Computed values

Formula; Symmetry; Case; Method; Net spin moment of the cell [μB]; Largest spin moment on one atom [μB]
Mg2GeO4; Imma; neutral Mg-site vacancy (site 1 of 3), cell size N_atoms = 28; GGA-PBEsol; 2; 0.257
In2GaAs3; Cm; neutral In-site vacancy, cell size N_atoms = 30; PBE+D3(BJ); 1.076; 0.410
ilmenite CdSnO3; -; neutral Sn-site vacancy, cell size N_atoms = 30; PBE+D3; 4.001; 0.476
GeSi2O6; C2; Ga substituting for Si, 25% Ga; SCAN; 1; 0.222